Simulation summary

| crystal | case | theory | remark | minimum harmonic wavenumber among the band's modes [cm⁻¹] | harmonic frequency ω of the band's highest-frequency mode [cm⁻¹] |
|---|---|---|---|---|---|
| NH2/NH-terminated amorphous Si3N4 (4.3 NH2/nm², 4.3 NH/nm²) | band of the N-H stretch of hydrogen-bonded NH bonded to two Si (2 modes per cell), 1.2 nm² cell | r²SCAN+rVV10 | such values missed their lab check in r2SCAN+rVV10; one small patch, and a learned potential made the glass | 3439 | 3458 |